Simulation summary

Crystal, Symmetry, Method, V/N [Å³ per atom]
Ir4Ni, I4/m, HSE06 hybrid DFT, 13.4